compound & symmetry & theory & result \\
\hline
TaTiSi$_2$As$_2$ & P4mm, #99 & DFT-r2SCAN & electron occupation of the 3d subshell per titanium atom 3.1; normalized first moment of the occupied Ti 3d projected density of states about E$_F$ -2.01 eV; electron occupation of the 5d subshell per tantalum atom 4.2; normalized first moment of the occupied Ta 5d projected density of states about E$_F$ -3.03 eV; electron occupation of the 3p subshell per silicon atom 2.8; electron occupation of the 4s subshell per arsenic atom 1.6 \\
Ca$_9$B$_2$C$_4$Cl$_8$ & Cmcm, #63 & DFT-r2SCAN & EFG V$_{zz}$ (B) -3.29 ×10²¹ V/m²; asymmetry parameter η of the B EFG tensor 0.07; size of the B NMR quadrupolar coupling C$_Q$ 3.23 MHz; highest B NQR frequency 1.62 MHz; EFG V$_{zz}$ (C) -2.28 ×10²¹ V/m²; asymmetry parameter η of the C EFG tensor 0.15 \\